Computed values

In3Se(11-20) surface in R-3m, No. 166, slab thickness = 3.9 Å; vdW-DF3-opt1; vacuum work function 4.17 eV
Ca2VIr3 in P63/mmc, Ti substituting for V, 1 in 6; DFT-PBEsol; substitution energy -0.72 eV
SrCoGe2O6(001) surface in C2/c, No. 15, slab thickness = 5.3 Å; HSE12; calculated energy gap 4.54 eV
Rh2Co3Ni in C2/m; DFT (LDA); net magnetic moment μ 0.94 Bohr magnetons per atom
Pd4AgSn(100) surface in C2/m, No. 12, slab thickness = 4.2 Å; DFT-PBEsol (remark: doubtful); density of states within about 0.2 eV of the Fermi energy 0.740 states/eV per atom
Ce2Br5(001) surface in P21/m, No. 11, slab thickness = 13.4 Å; PBEsol+SOC; density of states within about 0.2 eV of the Fermi energy 1.911 states/eV per atom; max. atomic spin moment ms 1.215 Bohr magnetons; maximum absolute site-resolved orbital moment m_orb 0.941 Bohr magnetons
WVS2Te2 in P-6m2, No. 187, Sb replacing vanadium (Sb_{V}), 1 in every 4 substituted; DFT-PBEsol (remark: doubtful: it includes the strain energy of another functional's geometry); substitution energy 3.01 eV
BeZnTe2 in Cm, (010) surface, 4.1 Å film; hybrid DFT (HSE06); calculated energy gap 3.41 eV
ScNi4Ga in F-43m, No. 216, neutral Ga vacancy (VGa), calculated in a cell of 24 atoms; MN12-L; density of states within about 0.4 eV of the Fermi energy 0.708 states/eV per atom
Ni2AuCuSn4 in P-3m1, Bi substituting for Sn (next to 3 Cu and 3 Ni), 1 in 16; HSE03; density of states within about 0.4 eV of the Fermi energy 0.344 states/eV per atom
RhBi2(001) surface in P21/c, No. 14, slab thickness = 9.3 Å; DFT (r2SCAN); density of states within about 0.2 eV of the Fermi energy 0.607 states/eV per atom
Hf2S3Se in Pm, No. 6, nanosheet, 4L; HSE06+D3 (remark: doubtful); E_vac − E_VBM 6.62 eV
W2Ni3IrCo2 in Pm, No. 6; v2-sregTM; density of states within about 0.4 eV of the Fermi energy 0.817 states/eV per atom
SnGeSeTe in Pm, No. 6, neutral Se-on-Te antisite (SeTe), calculated in a cell of 32 atoms; HISS; calculated largest Eg near the Fermi energy 0.231 eV; calculated occupied-unoccupied gap 0.231 eV
La3Bi2Te(11-20) surface in P-3m1, No. 164, slab thickness = 6.9 Å; r2SCAN+rVV10; density of states within about 0.2 eV of the Fermi energy 0.492 states/eV per atom
Sr4Zn3Si in Pmm2, No. 25, neutral H in an interstitial position (H_{i}), calculated in a cell of 32 atoms; BEEF-vdW; density of states within about 0.4 eV of the Fermi energy 0.712 states/eV per atom
Sr2Ag2ZrS5(010) surface in C2/m, No. 12, slab thickness = 5.8 Å; HISS; calculated energy gap 1.30 eV
InGa2B2P5 in R3m, No. 160, As replacing P (AsP) (site 5 of 5), 1 in every 15 substituted; DFT (r2SCAN); unit-cell edge length a 3.665 Å; lattice parameter c 46.08 Å; average distance from the dopant atom to the nearest neighboring atom 2.046 Å; relative change in volume per atom 0.759 %
In2Se5 in I4/m, No. 87; DFT-PBEsol; static dielectric constant ε0 22.1
CaMg3Zn(010) surface in P21/m, No. 11, slab thickness = 8.5 Å; PET-MAD-S 1.6 (machine-learned potential); surface energy per unit area 0.80 J/m²
PtAu3In2 in C2/m, No. 12, neutral Au vacancy (VAu) (12-fold site), calculated in a cell of 36 atoms; DFT-PBEsol; density of states within about 0.4 eV of the Fermi energy 0.340 states/eV per atom
Cu4As(100) surface in I4/m, No. 87, slab thickness = 8.7 Å; DFT (r2SCAN) (remark: doubtful: it includes the strain energy of another functional's geometry); surface energy per unit area 1.09 J/m²
ZrO2 in Pca21, V substituting for Zr, 1 in 16; TASK; net spin magnetisation per cell 1 Bohr magnetons; max. atomic spin moment ms 1.121 Bohr magnetons
Bi3SbS2Se2Te2 in Pm; evGW0@r2SCAN; calculated energy gap 0.69 eV
MoVSe2Te2 in P3m1, Sc substituting for V, 1 in 4; rVV10; substitution energy -0.97 eV
Nb10PtAu in P-1, No. 2; SevenNet-0 (machine-learned potential); formation energy per atom -0.14 eV atom⁻¹
WCr, (001) slab, ≈12 Å thick, W → Ta substitution at the outermost W sites; HISS; calculated energy gap 0.00 eV
Sc2SnN(11-20) surface in P63/mmc, No. 194, slab thickness = 4.9 Å; r2SCAN+SOC; vacuum work function 2.94 eV
Ni2Se3(0001) surface in R-3c, No. 167, slab thickness = 13.0 Å; hybrid DFT (HSE06) (remark: doubtful: it includes the strain energy of another functional's geometry); surface energy per unit area 0.04 J/m²
Pt5GaBi in P4/mmm, No. 123, As replacing Bi (AsBi), 1 in every 4 substituted; PET-OMat-S (machine-learned potential); substitution energy 0.01 eV
YSc2N(11-20) surface in R-3m, No. 166, slab thickness = 9.7 Å; DFT (r2SCAN); density of states within about 0.2 eV of the Fermi energy 1.002 states/eV per atom
BaAu3Ga2 in P6/mmm, No. 191, Hg replacing Au (HgAu), 1 in every 18 substituted; TM (remark: doubtful: it includes the strain energy of another functional's geometry); substitution energy 0.40 eV